Simulation summary

| compound | symmetry | case | functional | result | measured |
|---|---|---|---|---|---|
| NiCo3S4 | C2 | - | DFT-r2SCAN | energy of formation -0.47 eV/atom | - |
| Ga$_2$Ge$_2$Se | I4$_1$/amd, tetragonal | - | DFT-r2SCAN | energy of formation -0.26 eV/atom | - |
| BaFe$_2$O$_4$ (barium monoferrite) | P6$_3$22, hexagonal | - | r2SCAN+U fit to orders | magnon bandwidth by the fit to orders 144 meV; Curie-Weiss temperature by the fit to orders -1456 K; magnon speed by the fit to orders 46.4 km/s; mean-field Néel temperature by the fit to orders 1402 K | - |
| AgFeCl6 | P2/m | element: Fe | r2SCAN+rVV10, calibrated | isomer shift of ⁵⁷Fe 0.50 mm/s | - |
| NaGaTe₂ | I4/mcm | element: Na | a learned potential, harmonic, on a structure that the potential relaxed and DFT didn't | lowest optical phonon at Γ (negative if imaginary) by a learned potential 70 cm⁻¹; highest phonon at Γ without the LO shift by a learned potential 236 cm⁻¹; lowest phonon among the waves that double the cell (negative if imaginary) by a learned potential 32 cm⁻¹; most imaginary phonon (negative, or 0 if there is none) by a learned potential 0 cm⁻¹; top of the phonon spectrum by a learned potential 244 cm⁻¹; mean phonon frequency by a learned potential 116 cm⁻¹ | - |
| FeCoSi | Pnma | - | DFT-r2SCAN | net moment 1.01 μB/atom | - |
| Ba4Sb2O | I4mm | - | r2SCAN+rVV10 | calculated band gap 0.91 eV | - |
| W$_5$Si$_3$ (pentatungsten trisilicide) | I4/mcm, tetragonal | - | DFT-r2SCAN | net moment 0.00 μB/atom | - |
| CaAgI3 | R-3m | - | r2SCAN+rVV10 | density 4.76 g/cm³; energy above competing phases 2 meV/atom; cohesive energy 3.16 eV/atom | - |
| SnVF$_8$ | Imm2, orthorhombic | - | r2SCAN+rVV10 | volume 14.1 Å³/atom | - |
| Ba$_3$Os$_2$O$_9$ | R3m, rhombohedral | - | DFT-PBE | volume 15.2 Å³/atom | - |
| Sb$_2$O$_3$ (antimony trioxide) | Ama2, orthorhombic | - | DFT-PBE | density 4.32 g/cm³; energy above competing phases 6 meV/atom; cohesive energy 4.23 eV/atom | Sb2O3 (phase not stated): density = 5.5 g/cm³ (specific gravity, commercial pigment or extender grade), cohesive energy = 4.0547 eV per atom (0 K) |
| VB$_2$ (vanadium diboride) | P6$_3$/mmc, hexagonal | - | DFT-PBE | net moment 0.00 μB/atom | - |
| CsCu$_3$Se$_2$ | C2/m, monoclinic | - | DFT-r2SCAN | net moment 0.00 μB/atom | - |
| KCu$_4$Se$_3$ | P4/mmm, tetragonal | - | r2SCAN+rVV10 | volume 19.0 Å³/atom | - |
| RbGdTe$_2$ | R$\bar{3}$m, rhombohedral | - | DFT-PBE | energy of formation -1.41 eV/atom | - |